Computed values

Compound	Space group	System	Functional	Density of states within about 0.4 eV of the Fermi energy [states/eV per atom]
In3BN4	P-43m, cubic	neutral interstitial H atom, 64-atom cell	PBEsol	0.104